Calculated properties

| Compound | Case | Theory | Remark | Zn 1s XPS binding energy shift (initial-state approximation) referenced to the mean of all Zn sites in the defect-free film [eV] | Initial-state ΔBE(Zn 1s) vs. the same atom without the defect [eV] |
|---|---|---|---|---|---|
| amorphous gallium zinc oxide with an atomic Ga:Zn ratio of 1:5 | Zn atom (bonded to 4 O; 2.52 Å from the defect) at interstitial H (charge -1; as a hydroxyl; nearest metals Zn at 2.5 Å, Zn at 2.6 Å, Zn at 2.7 Å, Zn at 2.8 Å and Zn at 2.9 Å) | DFT (r2SCAN) | not checked against measurements; a learned potential made the glass; metals trap two of the electrons, and in HSE06 such forms are almost never as stable as charge +1; includes a lasting rearrangement of the glass; without the cell's charged background, about 0.2 eV higher per unit of positive charge; with the core hole its sign may differ | 0.37 | 0.24 |